Formula & Symmetry & Theory & Result \\
\hline
orthorhombic BiPd6Sb & Pmma, #51 & r²SCAN & heat of formation -0.31 eV per atom \\
tetragonal GeTa3 & I-4, #82 & r²SCAN & heat of formation -0.31 eV per atom \\
orthorhombic ScSe3 & Cmcm, #63 & optB86b-vdW & total magnetic moment per atom 0.00 μB per atom \\
AlNTi2 MAX phase(0001) & - & r²SCAN & surface energy per unit area 2.37 J m-2 \\
tetragonal Al8CoY2 & P4/mmm, #123 & r²SCAN & heat of formation -0.45 eV per atom \\
orthorhombic CdN4Zr6 & Cmcm, #63 & GGA-PBEsol & ρ 7.48 g/cc; energy above the convex hull of competing phases 57 meV atom⁻¹; total density of states (TDOS) at EF 0.37 per eV per atom \\
rhombohedral S2Sb2Te & R3m, #160 & r²SCAN+rVV10 & G-modulus 21 GPa; elastic modulus 52 GPa \\
orthorhombic CaLiN & Pnma, #62 & r²SCAN & volume 14.1 Å³/atom \\
orthorhombic Nb8O14Ra & Pbam, #55 & r²SCAN & B0 191 GPa \\
rhombohedral NpO12Sc6 & R-3, #148 & a search for hops corrected in HSE06 (with a learned potential, which alone relaxed some or all structures) & HSE06 diffusion barrier for interstitial copper along the most favourable path 0.839 eV \\
L21 Co2SiV(110) & - & r²SCAN & surface energy per unit area 2.46 J m-2 \\
orthorhombic GdHgRbSe3 & Cmcm, #63 & r²SCAN & heat of formation -1.42 eV per atom \\